Simulation summary

formula  system  theory  remark  Hill bulk modulus [GPa]  Hill shear modulus [GPa]
HfO2 in the polar orthorhombic Pca2_1 structure with La replacing 6.25% and Ce replacing 3.12% of the cations, charge-balanced by vacancies on 1.56% of the O sites  zero stress, one Hf29La2CeO63 special quasirandom structure (SQS)  LDA  not checked against measurements  221  104
ZrO2 (Pca2₁) doped with C at 6.25% of the cation sublattice  zero stress, one Zr30C2O64 special quasirandom structure (SQS)  HSE06  not checked against measurements  188  92
monoclinic (P21/c) ZrO2 with Dy on 18.8% of the cation sites and compensating vacancies on 4.69% of the O sites  stress-free, one quasi-random Zr26Dy6O61 cell  r2SCAN+rVV10  not checked against measurements  174  81
Lu,Nb-codoped polar orthorhombic ZrO2 (Pca2₁) with 6.25% Lu and 6.25% Nb on the cation sites  zero stress, one Zr28Lu2Nb2O64 special quasirandom structure (SQS)  r2SCAN  not checked against measurements  197  104
Hf0.5Zr0.5O2:Cr (18.8 cat%) in the monoclinic P21/c phase with compensating V_O on 4.69% of sites  zero stress, one Hf13Zr13Cr6O61 special quasirandom structure (SQS)  r2SCAN+rVV10  not checked against measurements; the atoms moved further after the cell was relaxed, which leaves some stress  184  83
polar orthorhombic (Pca21) ZrO2 with Al on 6.25% of the cation sites, Gd on 6.25% of the cation sites and compensating vacancies on 3.12% of the O sites  stress-free, one quasi-random Zr28Al2Gd2O62 cell  r2SCAN  not checked against measurements; a more distorted form of the stress-free polar phase is lower  178  80
tetragonal ZrO2 in P42/nmc with Si on 12.5% of cation sites, dopants filling adjacent cation planes in sequence, normal to b of the polar phase  unstrained Zr28Si4O64 supercell  r2SCAN+rVV10  not checked against measurements  210  65
polar Pca2₁ Hf0.5Zr0.5O2 containing Nd on 12.5% of cation sites together with compensating O-site vacancies on 3.12% of O sites  zero stress, one Hf14Zr14Nd4O62 special quasirandom structure (SQS)  r2SCAN+rVV10  not checked against measurements  199  87